crystal, symmetry, functional, remark, result
TlGeSbCl6, P312, revTPSS, -, hole mass (harmonic mean over directions) 0.701 m_e
YTeH, No. 12, TASK, doubtful, hole mass (harmonic mean over directions) 1.370 m_e
CoSbTe, P213, vdW-DF3-opt1, -, hole mass (harmonic mean over directions) 0.319 m_e
GaAlB2N4, No. 6, DFT-LDA, -, hole mass (harmonic mean over directions) 0.786 m_e
Ba3Lu2O6, No. 139, DFT (PBEsol), -, hole mass (harmonic mean over directions) 1.700 m_e; shear modulus (Hill average) 41.07 GPa; Young's modulus (Hill average) 108.0 GPa; elastic constant C11 145.5 GPa; elastic constant C12 96.38 GPa
KRbCu2ZrTe4, P2, DFT (PBEsol), -, hole mass (harmonic mean over directions) 0.601 m_e; shear modulus (Hill average) 14.70 GPa; Young's modulus (Hill average) 37.15 GPa; Poisson's ratio (Hill average) 0.264; longitudinal speed of sound in a polycrystal 2.952 km/s
Cs2NaTa3O9, No. 164, DFT (PBEsol), doubtful, hole mass (harmonic mean over directions) 0.855 m_e
Ag2AlBSe4, No. 82, hybrid DFT (HSE06), doubtful, hole mass (harmonic mean over directions) 0.737 m_e
BaCaO2, P63/mmc, DFT (PBEsol), -, hole mass (harmonic mean over directions) 0.816 m_e; shear modulus (Hill average) 48.97 GPa; Young's modulus (Hill average) 124.8 GPa; elastic constant C11 153.8 GPa; elastic constant C12 65.96 GPa
MgCd3Zn3S7, No. 160, DFT (PBEsol), -, hole mass (harmonic mean over directions) 0.424 m_e; shear modulus (Hill average) 22.43 GPa; Young's modulus (Hill average) 60.44 GPa; elastic constant C11 99.62 GPa; elastic constant C12 48.02 GPa
Rb2NaLiTe2, No. 115, WC, doubtful, hole mass (harmonic mean over directions) 0.864 m_e
NaLaSe2, No. 166, DFT-LDA, -, hole mass (harmonic mean over directions) 1.118 m_e